monoclinic hafnium dioxide (space group P2₁/c, no. 14), substitutional fluorine impurity at the oxygen site paired with a substitutional indium impurity at the hafnium site, at the O site with 3 Hf neighbors (average distance 2.08 Å), spin moment 1 μB in the +1 charge state and 0 μB in the 0 charge state / DD-r2SCAN (remark: such values missed their lab check) / vertical photoluminescence energy for electron capture at charge +1 4.40 eV
4H-carborundum, substitutional arsenic impurity at the silicon site paired with a substitutional chlorine impurity at the carbon site, on the C h site and the Si h site, net spin polarization 1 μB in the +1 charge state and 0 μB in the 0 charge state / r²SCAN (remark: depends on the cell's size; such energies were too low in their lab check) / vertical photoluminescence energy for electron capture at charge +1 0.19 eV / vertical photoionization energy for electron emission from charge state 0 0.92 eV / classical (Franck-Condon) emission energy for radiative hole capture at charge 0 1.69 eV / vertical photoionization energy for hole emission from charge state +1 2.42 eV
hexagonal gallium(III) nitride, substitutional oxygen impurity at the nitrogen site paired with a missing gallium atom, μ_tot(q = -1) = 1 μB, μ_tot(q = -2) = 0 μB / r²SCAN (remark: such energies were too low in their lab check) / vertical photoluminescence energy for electron capture at charge -1 0.50 eV / vertical photoionization energy for electron emission from charge state -2 1.34 eV / classical (Franck-Condon) emission energy for radiative hole capture at charge -2 1.03 eV / vertical photoionization energy for hole emission from charge state -1 1.87 eV
cubic yttrium(III) oxide, substitutional nitrogen impurity at the oxygen site, μ_tot(q = 0) = 1 μB, μ_tot(q = -1) = 0 μB / DD-r2SCAN (remark: such values missed their lab check) / vertical photoluminescence energy for electron capture at charge 0 2.39 eV / vertical photoionization energy for electron emission from charge state -1 4.64 eV